{"formula": "Y4NiPd2PtAs4", "sg": "Pm", "xc": "r2SCAN-L", "remark": "doubtful: it includes the strain energy of another functional's geometry", "ΔHf [eV/atom]": -1.2}